DFT results

hybrid DFT (HSE06) predicts that the complex formed by In on the Ga site and Ca on the Ga site in wurtzite gallium(III) nitride in P6₃mc (charge +1, spin 1, about Cs symmetry, nucleus: Ga with 4 N at 1.91 to 1.99 Å, 1.99 Å from the atom with the most spin, mean of 2 alike) has a nuclear quadrupole coupling constant (NQCC) of gallium-69 of 26.0 MHz, an EFG asymmetry parameter η of 0.60, a site spin magnetisation (Voronoi-cell integration) of -0.005 electrons, a N_s↑ − N_s↓ in the atom's PAW sphere of -0.005 electrons, a p-orbital spin population in the atom's PAW sphere of -0.010 electrons and a N_d↑ − N_d↓ in the atom's PAW sphere of 0.009 electrons.
hybrid DFT (HSE06) predicts that the complex formed by Zn on the Ga site and C on the O site in monoclinic gallium(III) oxide (charge 0, spin 1/2, on the Ga site with 4 O at a mean 1.84 Å and the O site with 3 Ga at a mean 1.87 Å, about C1 symmetry, nucleus: Ga with 4 O at 1.81 to 2.00 Å, 2.85 Å from the atom with the most spin) has a nuclear quadrupole coupling constant (NQCC) of gallium-69 of 45.6 MHz, an EFG asymmetry parameter η of 0.52, a site spin magnetisation (Voronoi-cell integration) of 0.003 electrons, a N_s↑ − N_s↓ in the atom's PAW sphere of 0.001 electrons, a p-orbital spin population in the atom's PAW sphere of 0.001 electrons and a N_d↑ − N_d↓ in the atom's PAW sphere of 0.001 electrons.